Calculated properties

[HSE06+D3(BJ)] C2N2Se (Pbca, No. 61), lattice parameters set to C2N2S values: calculated band gap = 4.5 eV
[DFT-r2SCAN] Sc6TeSe (Amm2, No. 38), +1% biaxial strain parallel to (001): lattice constant a = 8.839 Å, lattice constant b = 3.722 Å, lattice constant c = 11.09 Å, density = 4.336 g/cm³, mean distance to the nearest neighbour = 2.859 Å, shortest distance from Sc to its first shell of neighbours = 2.789 Å
[DFT (LDA)] Rh2NiAl4 (R-3m), -4.5% biaxial strain in the (0001) plane: density of states within about 0.2 eV of the Fermi level = 0.260 states/eV per atom
[DFT (LDA)] Zr8MnNi (C2/m, No. 12): density of states within about 0.2 eV of the Fermi level = 1.244 states/eV per atom
[DFT-HSE06] Ga3N2P (R32, No. 155) (remark: doubtful): hole mass (harmonic mean over directions) = 1.925 m_e
[rSCAN] Al2NP (R3m) (remark: doubtful: it includes the strain energy of another functional's geometry): formation energy = -0.8 eV per atom
[MS2] CuBeSe2 (I-42d) (remark: doubtful: it includes the strain energy of another functional's geometry): formation energy = -0.4 eV per atom
[DFT-PBEsol] RhCo2Fe9 (P4/mmm): formation energy = 0.1 eV per atom